{"compound": "monoclinic K₃TmO₃", "space_group": "C2/m, No. 12", "method": "DFT-HSE06", "atomic volume [A^3/atom]": 21.4}
{"compound": "monoclinic Na₂VHO₂", "space_group": "C2/m, No. 12", "method": "r2SCAN+U", "atomic volume [A^3/atom]": 11.0}
{"compound": "orthorhombic Nb₃W", "space_group": "Pmma, No. 51", "method": "DFT-r2SCAN", "atomic volume [A^3/atom]": 17.3}
{"compound": "Pt5P5HS5Cl2", "space_group": "Pc", "method": "DFT-r2SCAN", "atomic volume [A^3/atom]": 20.8}